Calculations on Ba₂FeF₆ [No. 139] with HSE06 hybrid DFT yield a largest spin moment on one atom of 3.719 μB. In the lab, it shows an ordered moment of 3.46 μB (for Fe, 4.2 K).